Calculated properties

Crystal & Case & Functional & Remark & Adsorption energy for molecular (undissociated) adsorption, negative if favourable [eV] \\
\hline
methylated a-SiO₂ (SiOCH model) with 2.8 Si-CH₃ and 1.4 OH per nm² & methoxo(methyl)bis(methylcyclopentadienyl)hafnium adsorbed, 1.45 nm² of surface per supercell & rev-vdW-DF2//r2SCAN+rVV10 & not checked against measurements; one patch of a glass that a learned potential made; the slab may have a lower form & -0.99 \\
amorphous Si₃N₄, surface groups: 4.3 NH₂/nm² + 4.3 NH/nm² & pentakis(dimethylamido)tantalum adsorbed, 1.16 nm² of surface per supercell & HSE06-D3(BJ)//r2SCAN+rVV10 & not checked against measurements; one patch of a glass that a learned potential made; the slab has a lower form & -1.15 \\
amorphous HfO2 with 6.7 OH per nm² & tetrakis(ethylmethylamido)hafnium adsorbed on a full inhibitor layer of (dimethylamino)trimethylsilane (bound by SiMe3(NMe2) + H* → SiC3H9* + C2H7N; 2.5 per nm²), 1.19 nm² cell & r2SCAN+rVV10 & not checked against measurements; one patch of a glass that a learned potential made & -0.97 \\
a-Al₂O₃ (7.2 OH/nm²) & tetraisopropoxohafnium adsorbed, 2.22 nm² of surface per supercell & HSE06-D3(BJ)//r2SCAN+rVV10 & not checked against measurements; includes a surface proton's move; one patch of a glass that a learned potential made; the slab has a lower form & -2.76 \\